Relaxed structures from a DFT study of interstitial H at the 1/2⟨110⟩ 60° dislocation in Ir (Fm-3m)

They can include metastable forms and reference structures, such as a clean host or a free molecule. Learned potentials proposed many of the starting structures, and made any amorphous part.

The defect in the dipole's cell (HIr630), relaxed in PBEsol with the first 423 atoms held:
631
Lattice="41.2196 0 -0.6772 1.2199 26.5685 0.7014 0 0 8.1259" pbc="T T T"
Ir 24.336 1.26 -0.314
Ir 26.027 3.374 -0.24
Ir 32.51 5.323 -0.163
Ir 27.737 5.492 -0.171
Ir 22.82 5.698 -0.175
Ir 40.429 3.069 -0.131
Ir 37.247 5.254 -0.142
Ir 34.148 7.5 -0.118
Ir 38.822 7.468 -0.115
Ir 29.502 7.641 -0.119
Ir 24.94 7.872 -0.109
Ir 20.484 8.04 -0.073
Ir 35.735 9.694 -0.085
Ir 40.367 9.702 -0.11
Ir 31.114 9.81 -0.072
Ir 26.536 10.019 -0.053
Ir 16.011 7.983 0.024
Ir 21.998 10.23 -0.01
Ir 23.564 12.403 0.025
Ir 17.475 10.246 0.074
Ir 19.005 12.484 0.07
Ir 15.953 14.682 0.139
Ir 20.551 14.695 0.09
Ir 22.118 16.889 0.12
Ir 12.946 10.178 0.213
Ir 14.444 12.432 0.158
Ir 11.351 14.57 0.23
Ir 11.497 7.925 0.259
Ir 9.859 12.287 0.304
Ir 23.893 25.694 0.313
Ir 8.376 9.992 0.387
Ir 5.27 12.09 0.448
Ir 6.76 14.384 0.36
Ir 3.665 16.476 0.445
Ir 2.274 7.549 0.544
Ir 6.922 7.704 0.468
Ir 3.773 9.811 0.503
Ir 2.172 14.21 0.516
Ir 2.463 0.949 0.604
Ir 3.997 3.19 0.607
Ir 0.762 5.301 0.563
Ir 5.506 5.436 0.586
Ir 0.671 11.952 0.553
Ir 7.292 1.122 0.678
Ir 8.803 3.365 0.669
Ir 10.305 5.602 0.677
Ir 12.145 1.304 0.775
Ir 17.028 1.386 0.948
Ir 13.699 3.519 0.879
Ir 21.9 1.357 1.022
Ir 18.641 3.585 1.041
Ir 23.597 3.489 1.104
Ir 15.245 5.711 1.092
Ir 34.88 5.274 1.2
Ir 39.614 5.263 1.228
Ir 30.131 5.398 1.186
Ir 25.317 5.599 1.183
Ir 20.22 5.746 1.175
Ir 36.484 7.469 1.239
Ir 41.159 7.496 1.235
Ir 31.819 7.558 1.235
Ir 27.206 7.746 1.238
Ir 18.258 8.008 1.315
Ir 22.705 7.995 1.259
Ir 33.421 9.737 1.276
Ir 38.051 9.682 1.26
Ir 28.818 9.905 1.289
Ir 24.265 10.141 1.319
Ir 3.972 20.985 1.343
Ir 19.733 10.259 1.379
Ir 25.842 12.299 1.363
Ir 21.284 12.469 1.398
Ir 22.851 14.649 1.43
Ir 5.482 23.209 1.39
Ir 6.988 25.452 1.382
Ir 13.752 7.978 1.495
Ir 15.216 10.219 1.49
Ir 16.726 12.467 1.462
Ir 13.652 14.636 1.533
Ir 18.251 14.704 1.465
Ir 15.171 16.891 1.512
Ir 19.802 16.921 1.481
Ir 12.038 19.034 1.535
Ir 16.707 19.131 1.51
Ir 21.382 19.122 1.511
Ir 8.789 21.141 1.481
Ir 13.537 21.285 1.504
Ir 18.272 21.353 1.531
Ir 10.291 23.387 1.456
Ir 15.081 23.522 1.514
Ir 11.82 25.629 1.454
Ir 12.154 12.372 1.579
Ir 9.054 14.484 1.645
Ir 10.546 16.768 1.584
Ir 7.398 18.868 1.626
Ir 19.867 23.557 1.579
Ir 16.652 25.742 1.564
Ir 21.483 25.749 1.647
Ir 9.222 7.81 1.74
Ir 10.664 10.097 1.656
Ir 7.565 12.187 1.735
Ir 5.95 16.577 1.71
Ir 6.079 9.893 1.807
Ir 4.466 14.286 1.794
Ir 0.049 0.886 1.904
Ir 1.602 3.119 1.934
Ir 3.131 5.362 1.928
Ir 4.603 7.618 1.871
Ir 1.461 9.747 1.895
Ir 2.972 12.011 1.86
Ir 4.875 1.031 1.997
Ir 6.399 3.274 1.99
Ir 7.892 5.521 1.958
Ir 9.719 1.218 2.072
Ir 11.224 3.461 2.081
Ir 14.583 1.353 2.225
Ir 19.468 1.397 2.347
Ir 16.165 3.555 2.34
Ir 12.782 5.647 2.277
Ir 24.336 1.26 2.395
Ir 21.138 3.581 2.435
Ir 26.027 3.374 2.469
Ir 32.51 5.323 2.546
Ir 27.737 5.492 2.538
Ir 17.706 5.741 2.507
Ir 22.82 5.698 2.534
Ir 40.429 3.069 2.577
Ir 37.247 5.254 2.567
Ir 34.148 7.5 2.59
Ir 38.822 7.468 2.594
Ir 29.502 7.641 2.589
Ir 24.94 7.872 2.6
Ir 20.484 8.04 2.636
Ir 35.735 9.694 2.624
Ir 40.367 9.702 2.598
Ir 31.114 9.81 2.636
Ir 16.011 7.983 2.732
Ir 26.536 10.019 2.656
Ir 21.998 10.23 2.698
Ir 23.564 12.403 2.733
Ir 3.046 23.114 2.665
Ir 4.559 25.355 2.693
Ir 17.475 10.246 2.783
Ir 19.005 12.484 2.778
Ir 15.953 14.682 2.848
Ir 20.551 14.695 2.799
Ir 17.486 16.921 2.847
Ir 22.118 16.889 2.828
Ir 6.395 21.055 2.807
Ir 11.166 21.22 2.848
Ir 7.888 23.301 2.78
Ir 12.688 23.464 2.837
Ir 9.407 25.544 2.772
Ir 12.946 10.178 2.922
Ir 14.444 12.432 2.867
Ir 11.351 14.57 2.938
Ir 12.857 16.839 2.896
Ir 9.711 18.96 2.923
Ir 14.371 19.093 2.871
Ir 19.045 19.142 2.863
Ir 15.905 21.333 2.87
Ir 20.639 21.343 2.898
Ir 17.475 23.554 2.904
Ir 14.233 25.7 2.857
Ir 11.497 7.925 2.968
Ir 9.859 12.287 3.013
Ir 8.244 16.68 2.993
Ir 22.258 23.529 2.953
Ir 23.893 25.694 3.022
Ir 19.07 25.762 2.969
Ir 8.376 9.992 3.096
Ir 6.76 14.384 3.069
Ir 5.106 18.754 3.079
Ir 6.922 7.704 3.177
Ir 3.773 9.811 3.212
Ir 5.27 12.09 3.156
Ir 2.172 14.21 3.225
Ir 3.665 16.476 3.154
Ir 2.463 0.949 3.312
Ir 3.997 3.19 3.316
Ir 0.762 5.301 3.272
Ir 5.506 5.436 3.295
Ir 2.274 7.549 3.253
Ir 0.671 11.952 3.262
Ir 7.292 1.122 3.386
Ir 8.803 3.365 3.377
Ir 10.305 5.602 3.386
Ir 12.145 1.304 3.484
Ir 13.699 3.519 3.587
Ir 17.028 1.386 3.657
Ir 21.9 1.357 3.731
Ir 18.641 3.585 3.749
Ir 23.597 3.489 3.813
Ir 15.245 5.711 3.801
Ir 34.88 5.274 3.908
Ir 39.614 5.263 3.937
Ir 30.131 5.398 3.894
Ir 25.317 5.599 3.892
Ir 20.22 5.746 3.883
Ir 36.484 7.469 3.947
Ir 41.159 7.496 3.944
Ir 31.819 7.558 3.943
Ir 27.206 7.746 3.947
Ir 18.258 8.008 4.023
Ir 22.705 7.995 3.968
Ir 33.421 9.737 3.985
Ir 38.051 9.682 3.968
Ir 28.818 9.905 3.998
Ir 24.265 10.141 4.028
Ir 19.733 10.259 4.088
Ir 25.842 12.299 4.071
Ir 21.284 12.469 4.106
Ir 22.851 14.649 4.139
Ir 3.972 20.985 4.051
Ir 5.482 23.209 4.098
Ir 6.988 25.452 4.091
Ir 13.752 7.978 4.203
Ir 15.216 10.219 4.199
Ir 16.726 12.467 4.17
Ir 13.652 14.636 4.241
Ir 18.251 14.704 4.174
Ir 15.171 16.891 4.221
Ir 19.802 16.921 4.19
Ir 12.038 19.034 4.244
Ir 16.707 19.132 4.218
Ir 21.382 19.122 4.219
Ir 8.789 21.141 4.19
Ir 13.537 21.285 4.213
Ir 18.272 21.353 4.239
Ir 10.291 23.387 4.164
Ir 15.081 23.522 4.222
Ir 11.82 25.629 4.163
Ir 12.154 12.372 4.288
Ir 10.546 16.768 4.292
Ir 7.398 18.868 4.335
Ir 19.867 23.557 4.287
Ir 16.652 25.742 4.273
Ir 9.222 7.81 4.449
Ir 10.664 10.097 4.365
Ir 7.565 12.187 4.444
Ir 9.054 14.484 4.353
Ir 5.95 16.577 4.419
Ir 21.483 25.749 4.355
Ir 6.079 9.893 4.516
Ir 4.466 14.286 4.503
Ir 0.049 0.886 4.613
Ir 1.602 3.119 4.642
Ir 3.131 5.362 4.637
Ir 4.603 7.618 4.579
Ir 1.461 9.747 4.604
Ir 2.972 12.011 4.569
Ir 4.875 1.031 4.705
Ir 6.399 3.274 4.699
Ir 7.892 5.521 4.667
Ir 9.719 1.218 4.78
Ir 11.224 3.461 4.79
Ir 14.583 1.353 4.933
Ir 16.165 3.555 5.048
Ir 12.782 5.647 4.985
Ir 24.336 1.26 5.103
Ir 19.468 1.397 5.056
Ir 21.138 3.581 5.144
Ir 26.027 3.374 5.178
Ir 27.737 5.492 5.246
Ir 17.706 5.741 5.216
Ir 22.82 5.698 5.243
Ir 40.429 3.069 5.286
Ir 32.51 5.323 5.254
Ir 37.247 5.254 5.275
Ir 34.148 7.5 5.299
Ir 38.822 7.468 5.302
Ir 29.502 7.641 5.298
Ir 24.94 7.872 5.308
Ir 20.484 8.04 5.344
Ir 35.735 9.694 5.333
Ir 40.367 9.702 5.307
Ir 31.114 9.81 5.345
Ir 16.011 7.983 5.441
Ir 26.536 10.019 5.365
Ir 21.998 10.23 5.407
Ir 23.564 12.403 5.442
Ir 3.046 23.114 5.374
Ir 4.559 25.355 5.402
Ir 17.475 10.246 5.492
Ir 19.005 12.484 5.487
Ir 20.551 14.695 5.508
Ir 22.118 16.889 5.537
Ir 6.395 21.055 5.516
Ir 7.888 23.301 5.489
Ir 12.688 23.464 5.546
Ir 9.407 25.544 5.481
Ir 12.946 10.178 5.63
Ir 14.444 12.432 5.576
Ir 11.351 14.57 5.647
Ir 15.953 14.682 5.556
Ir 12.857 16.839 5.605
Ir 17.486 16.921 5.556
Ir 9.711 18.96 5.631
Ir 14.371 19.093 5.58
Ir 19.045 19.142 5.572
Ir 11.166 21.22 5.557
Ir 15.905 21.333 5.579
Ir 20.639 21.343 5.607
Ir 17.475 23.554 5.613
Ir 14.233 25.7 5.565
Ir 11.497 7.925 5.676
Ir 9.859 12.287 5.722
Ir 8.244 16.68 5.702
Ir 22.258 23.529 5.662
Ir 23.893 25.694 5.73
Ir 19.07 25.762 5.678
Ir 8.376 9.992 5.804
Ir 6.76 14.384 5.778
Ir 5.106 18.754 5.788
Ir 6.922 7.704 5.885
Ir 3.773 9.811 5.921
Ir 5.27 12.09 5.865
Ir 2.172 14.21 5.933
Ir 3.665 16.476 5.862
Ir 2.463 0.949 6.021
Ir 3.997 3.19 6.024
Ir 0.762 5.301 5.981
Ir 5.506 5.436 6.003
Ir 2.274 7.549 5.961
Ir 0.671 11.952 5.971
Ir 7.292 1.122 6.095
Ir 8.803 3.365 6.086
Ir 10.305 5.602 6.094
Ir 12.145 1.304 6.192
Ir 13.699 3.519 6.296
Ir 17.028 1.386 6.366
Ir 21.9 1.357 6.439
Ir 23.597 3.489 6.521
Ir 18.641 3.585 6.458
Ir 15.245 5.711 6.509
Ir 34.88 5.274 6.617
Ir 39.614 5.263 6.645
Ir 30.131 5.398 6.603
Ir 25.317 5.599 6.6
Ir 20.22 5.746 6.592
Ir 36.484 7.469 6.656
Ir 41.159 7.496 6.652
Ir 31.819 7.558 6.652
Ir 27.206 7.746 6.655
Ir 18.258 8.008 6.732
Ir 22.705 7.995 6.677
Ir 33.421 9.737 6.694
Ir 38.051 9.682 6.677
Ir 28.818 9.905 6.707
Ir 24.265 10.141 6.737
Ir 19.733 10.259 6.796
Ir 25.842 12.299 6.78
Ir 21.284 12.469 6.815
Ir 22.851 14.649 6.848
Ir 3.972 20.985 6.76
Ir 5.482 23.209 6.807
Ir 6.988 25.452 6.799
Ir 13.752 7.978 6.912
Ir 15.216 10.219 6.908
Ir 16.726 12.467 6.879
Ir 18.251 14.704 6.882
Ir 15.171 16.891 6.929
Ir 19.802 16.921 6.899
Ir 16.707 19.132 6.927
Ir 21.382 19.122 6.928
Ir 8.789 21.141 6.899
Ir 13.537 21.285 6.922
Ir 18.272 21.353 6.948
Ir 10.291 23.387 6.873
Ir 15.081 23.522 6.931
Ir 11.82 25.629 6.871
Ir 12.154 12.372 6.997
Ir 13.652 14.636 6.95
Ir 10.546 16.768 7.001
Ir 7.398 18.868 7.043
Ir 12.038 19.034 6.952
Ir 19.867 23.557 6.996
Ir 16.652 25.742 6.982
Ir 10.664 10.097 7.074
Ir 9.054 14.484 7.062
Ir 5.95 16.577 7.128
Ir 21.483 25.749 7.064
Ir 9.222 7.81 7.158
Ir 6.079 9.893 7.224
Ir 7.565 12.187 7.153
Ir 4.466 14.286 7.211
Ir 0.049 0.886 7.322
Ir 3.131 5.362 7.346
Ir 4.603 7.618 7.288
Ir 1.461 9.747 7.313
Ir 2.972 12.011 7.277
Ir 4.875 1.031 7.414
Ir 1.602 3.119 7.351
Ir 6.399 3.274 7.407
Ir 7.892 5.521 7.376
Ir 9.719 1.218 7.489
Ir 11.224 3.461 7.498
Ir 14.583 1.353 7.642
Ir 12.782 5.647 7.694
Ir 19.468 1.397 7.765
Ir 16.165 3.555 7.757
Ir 21.138 3.581 7.852
Ir 17.706 5.741 7.925
Ir 3.046 23.114 8.083
Ir 4.559 25.355 8.11
Ir 6.395 21.055 8.225
Ir 7.888 23.301 8.198
Ir 9.407 25.544 8.19
Ir 12.857 16.839 8.313
Ir 17.486 16.921 8.265
Ir 9.711 18.96 8.34
Ir 14.371 19.093 8.289
Ir 19.045 19.142 8.28
Ir 11.166 21.22 8.266
Ir 15.905 21.333 8.287
Ir 20.639 21.343 8.316
Ir 12.688 23.464 8.254
Ir 17.475 23.554 8.321
Ir 14.233 25.7 8.274
Ir 8.244 16.68 8.411
Ir 22.258 23.529 8.371
Ir 19.07 25.762 8.387
Ir 5.106 18.754 8.497
Ir 34.02 0.865 -0.258
Ir 29.191 1.04 -0.292
Ir 38.852 0.858 -0.185
Ir 35.642 3.055 -0.191
Ir 30.857 3.165 -0.222
Ir 37.292 11.902 -0.064
Ir 38.822 14.134 -0.055
Ir 40.337 16.376 -0.077
Ir 41.802 18.622 -0.059
Ir 32.692 11.982 -0.032
Ir 28.117 12.181 -0.007
Ir 34.264 14.152 0.001
Ir 29.706 14.349 0.036
Ir 35.818 16.354 0.024
Ir 25.144 14.569 0.064
Ir 31.282 16.505 0.081
Ir 26.724 16.738 0.107
Ir 32.859 18.637 0.139
Ir 37.301 18.598 0.095
Ir 28.332 18.899 0.158
Ir 23.712 19.074 0.159
Ir 35.264 20.866 0.23
Ir 30.133 21.048 0.221
Ir 25.37 21.241 0.208
Ir 40.263 20.885 0.285
Ir 31.895 23.155 0.289
Ir 27.05 23.381 0.269
Ir 28.731 25.5 0.339
Ir 36.853 23.017 0.352
Ir 38.473 25.219 0.437
Ir 33.601 25.263 0.366
Ir 41.797 23.077 0.479
Ir 36.433 0.845 1.125
Ir 31.614 0.93 1.077
Ir 26.765 1.152 1.053
Ir 33.252 3.094 1.146
Ir 28.448 3.264 1.122
Ir 38.033 3.048 1.189
Ir 34.992 11.923 1.308
Ir 39.59 11.915 1.265
Ir 30.399 12.071 1.334
Ir 36.543 14.128 1.333
Ir 41.103 14.159 1.253
Ir 38.078 16.357 1.334
Ir 2.137 25.281 1.274
Ir 31.983 14.236 1.374
Ir 27.429 14.465 1.405
Ir 33.554 16.394 1.413
Ir 39.545 18.616 1.393
Ir 29.01 16.629 1.45
Ir 24.425 16.827 1.468
Ir 35.077 18.566 1.473
Ir 30.613 18.783 1.506
Ir 26.031 19 1.514
Ir 32.636 20.931 1.567
Ir 37.811 20.864 1.593
Ir 27.753 21.152 1.565
Ir 23.001 21.306 1.554
Ir 29.465 23.277 1.632
Ir 24.65 23.469 1.614
Ir 34.352 23.029 1.663
Ir 31.157 25.386 1.704
Ir 26.308 25.605 1.682
Ir 2.838 18.652 1.85
Ir 39.338 23.049 1.753
Ir 36.036 25.211 1.752
Ir 1.385 16.409 1.885
Ir 40.918 25.245 1.854
Ir 29.192 1.04 2.418
Ir 1.502 20.935 2.438
Ir 34.021 0.865 2.45
Ir 38.851 0.857 2.523
Ir 35.642 3.055 2.518
Ir 30.856 3.166 2.486
Ir 37.292 11.902 2.644
Ir 40.337 16.377 2.632
Ir 41.803 18.623 2.648
Ir 32.692 11.981 2.676
Ir 28.117 12.181 2.701
Ir 38.822 14.134 2.653
Ir 34.264 14.153 2.712
Ir 29.706 14.349 2.745
Ir 35.819 16.351 2.735
Ir 25.144 14.569 2.772
Ir 31.282 16.505 2.788
Ir 26.724 16.738 2.816
Ir 32.857 18.638 2.845
Ir 37.301 18.595 2.798
Ir 28.332 18.898 2.865
Ir 23.712 19.074 2.868
Ir 35.258 20.86 2.913
Ir 30.132 21.046 2.911
Ir 25.37 21.24 2.915
Ir 40.269 20.883 2.986
Ir 31.895 23.158 2.992
Ir 27.049 23.381 2.978
Ir 28.731 25.5 3.047
Ir 36.852 23.011 3.06
Ir 38.472 25.217 3.143
Ir 33.603 25.259 3.081
Ir 41.797 23.078 3.185
Ir 36.43 0.844 3.832
Ir 31.612 0.934 3.786
Ir 26.765 1.151 3.762
Ir 28.448 3.264 3.831
Ir 38.033 3.048 3.898
Ir 33.252 3.093 3.854
Ir 34.992 11.923 4.017
Ir 39.59 11.915 3.974
Ir 30.399 12.072 4.042
Ir 36.544 14.124 4.043
Ir 41.103 14.16 3.962
Ir 38.078 16.357 4.043
Ir 2.138 25.281 3.982
Ir 31.983 14.234 4.083
Ir 27.428 14.462 4.114
Ir 33.552 16.396 4.119
Ir 39.547 18.614 4.101
Ir 29.008 16.629 4.158
Ir 24.426 16.827 4.177
Ir 35.075 18.571 4.186
Ir 30.612 18.788 4.213
Ir 26.031 19 4.222
Ir 32.512 20.912 4.242
Ir 37.853 20.865 4.295
Ir 27.753 21.152 4.273
Ir 23.002 21.306 4.264
Ir 29.464 23.278 4.34
Ir 24.649 23.468 4.322
Ir 34.364 23.016 4.376
Ir 31.16 25.382 4.411
Ir 26.309 25.605 4.391
Ir 39.354 23.056 4.46
Ir 36.035 25.208 4.461
Ir 1.385 16.409 4.594
Ir 2.838 18.652 4.559
Ir 40.923 25.249 4.562
Ir 29.192 1.038 5.126
Ir 1.489 20.935 5.145
Ir 34.019 0.866 5.159
Ir 38.858 0.863 5.232
Ir 35.642 3.055 5.226
Ir 30.856 3.166 5.195
Ir 40.337 16.377 5.341
Ir 37.292 11.902 5.353
Ir 32.692 11.981 5.384
Ir 28.117 12.18 5.41
Ir 38.822 14.134 5.363
Ir 34.264 14.154 5.42
Ir 35.819 16.353 5.442
Ir 41.804 18.621 5.357
Ir 29.706 14.349 5.453
Ir 25.144 14.569 5.481
Ir 31.278 16.497 5.497
Ir 26.724 16.739 5.525
Ir 37.301 18.604 5.508
Ir 32.844 18.613 5.553
Ir 28.334 18.899 5.574
Ir 23.712 19.074 5.576
H 33.715 20.747 5.629
Ir 35.484 20.853 5.631
Ir 30.132 21.051 5.629
Ir 25.377 21.24 5.624
Ir 40.268 20.884 5.7
Ir 31.903 23.157 5.702
Ir 27.051 23.381 5.687
Ir 36.91 23.046 5.777
Ir 33.6 25.261 5.784
Ir 28.73 25.499 5.756
Ir 41.795 23.08 5.895
Ir 38.494 25.233 5.854
Ir 36.432 0.845 6.541
Ir 31.612 0.934 6.494
Ir 26.766 1.151 6.47
Ir 28.448 3.264 6.54
Ir 38.033 3.049 6.607
Ir 33.253 3.093 6.563
Ir 34.992 11.923 6.726
Ir 39.59 11.915 6.682
Ir 41.103 14.16 6.671
Ir 2.138 25.281 6.691
Ir 30.399 12.071 6.751
Ir 36.544 14.125 6.75
Ir 31.983 14.234 6.792
Ir 27.428 14.463 6.822
Ir 33.552 16.396 6.832
Ir 38.077 16.359 6.751
Ir 39.547 18.614 6.811
Ir 29.009 16.629 6.869
Ir 24.425 16.827 6.886
Ir 35.075 18.576 6.888
Ir 30.612 18.789 6.927
Ir 26.031 18.999 6.931
Ir 32.512 20.922 7.021
Ir 37.841 20.867 7.015
Ir 27.753 21.152 6.983
Ir 23.002 21.306 6.971
Ir 29.464 23.277 7.048
Ir 24.649 23.468 7.031
Ir 34.354 23.029 7.081
Ir 31.16 25.382 7.123
Ir 26.308 25.605 7.1
Ir 39.344 23.056 7.174
Ir 36.038 25.21 7.165
Ir 1.385 16.409 7.303
Ir 2.838 18.652 7.268
Ir 40.92 25.247 7.272
Ir 1.486 20.935 7.853
